cubic SrTiO₃ [Pm3̄m, No. 221], Si atom occupying an O lattice site, 1 in every 24 substituted / BEEF-vdW (remark: doubtful: the moment doesn't fit the electron count, so bands are partly filled on this k-mesh) / net spin magnetisation per cell: 2.233 Bohr magnetons / highest spin magnetic moment among all atomic sites: 0.485 Bohr magnetons
Rb₂MnF₅ [P4/mmm, No. 123], Mg atom occupying a Mn lattice site, 1 in every 4 substituted / r2SCAN+rVV10 (remark: doubtful: the cell isn't fully relaxed) / net spin magnetisation per cell: 3.471 Bohr magnetons / highest spin magnetic moment among all atomic sites: 3.390 Bohr magnetons